Calculated properties

* Zr₄HfO₁₀ (space group R3̄m, no. 166): r2SCAN calculated direct gap Eg,dir 4.297 eV
* HfZrSe₄ (space group I4̄m2, no. 119), under an applied pressure of 1.5 GPa: HSE06 calculated direct gap Eg,dir 0.374 eV
* Ge5Si3 (space group P3m1), +1% uniaxial strain along [11-20], other dimensions held: HSE06 calculated direct gap Eg,dir 0.767 eV
* PbSe, 2D sheet: HSE06@PBE calculated direct gap Eg,dir 1.586 eV